Computed values

According to r²SCAN+rVV10//rev-vdW-DF2, the reaction CH4* → CH3* + H* on Ir(111) precovered with 7.8 CH per nm² (1.03 nm² cell) (remark: not checked against measurements) has a reaction energy with each species adsorbed separately of 0.14 eV. At the HSE06 + transition-state theory with r²SCAN prefactors level, hydrogen interstitial (H_i) in a-In-Ga-Zn-O with In:Ga:Zn = 2:3:1 (model 3 (174 atoms/cell)) (remark: a learned potential made the glass; the activation energy is too high, to judge by measurements) shows a base-10 logarithm of the defect diffusivity in cm²/s at 100 °C, Fermi energy at the conduction band edge, with trapping at charge -1 of -16.9, a base-10 logarithm of the defect diffusivity in cm²/s at 200 °C, Fermi energy at the conduction band edge, with trapping at charge -1 of -13.7, a base-10 logarithm of the defect diffusivity in cm²/s at 300 °C, Fermi energy at the conduction band edge, with trapping at charge -1 of -11.6 and a base-10 logarithm of the defect diffusivity in cm²/s at 400 °C, Fermi energy at the conduction band edge, with trapping at charge -1 of -10.1. At the LAK on r²SCAN geometries level, a Ga atom (bonded to 5 O; 3.99 Å from the defect) at interstitial H (charge -1; as H on metal; nearest metals Zn at 1.7 Å, In at 1.9 Å, Zn at 2.4 Å, In at 3.1 Å and Ga at 3.5 Å) in InGaZnO4 with an amorphous structure (remark: such values missed their lab check; a learned potential made the glass; usually not the lowest form at this charge) shows a ⁷¹Ga C_Q of -27.0 MHz. According to hybrid DFT (HSE06), RbTe2O6 [Fd-3m] (DFT-r2SCAN optimised crystal structure) (remark: its Fermi surface is small, so slight doping could change this greatly) has a Sharvin conductance per unit area through the (001) plane of 0.0429 ×10¹⁵ S/m², a Sharvin conductance per unit area through the (110) plane of 0.0473 ×10¹⁵ S/m² and a Sharvin conductance per unit area through the (111) plane of 0.0492 ×10¹⁵ S/m².